Calculated properties

[DFT (PBEsol)] perovskite LiNiH₃: electrical resistivity anisotropy ratio (max/min) = 1.00, electrical resistivity due to phonon scattering at room temperature along the least resistive direction = 4.71 μΩ-cm, ρ(300 K) for 8 nm × 8 nm wire = 9.6 μΩ-cm, phonon-limited resistivity–density product at room temperature = 16.1 μΩ cm g/cm³
[DFT (PBEsol)] hexagonal tungsten monohydride [P6₃/mmc]: electrical resistivity anisotropy ratio (max/min) = 3.70, electrical resistivity due to phonon scattering at room temperature along the least resistive direction = 8.30 μΩ-cm, ρ(300 K) for 8 nm × 8 nm wire = 13.0 μΩ-cm, τ_Drude(300 K) = 11.7 fs, plasma frequency (PBEsol) = 5.09 eV, phonon-limited electrical resistivity at 77 K from the Ziman formula = 2.31 μΩ-cm
[DFT (PBEsol)] hexagonal Al1 C1 Hf1 Ta1 [P6̄m2]: electrical resistivity anisotropy ratio (max/min) = 1.39, electrical resistivity due to phonon scattering at room temperature along the least resistive direction = 23.37 μΩ-cm, ρ(300 K) for 8 nm × 8 nm wire = 40.9 μΩ-cm, τ_Drude(300 K) = 15.8 fs, plasma frequency (PBEsol) = 3.46 eV, phonon-limited electrical resistivity at 77 K from the Ziman formula = 3.27 μΩ-cm
[DFT (PBEsol)] YbHg3 [P63/mmc]: electrical resistivity anisotropy ratio (max/min) = 1.04, electrical resistivity due to phonon scattering at room temperature along the least resistive direction = 17.08 μΩ-cm, ρ(300 K) for 8 nm × 8 nm wire = 30.7 μΩ-cm, τ_Drude(300 K) = 10.3 fs, plasma frequency (PBEsol) = 5.24 eV, phonon-limited electrical resistivity at 77 K from the Ziman formula = 4.08 μΩ-cm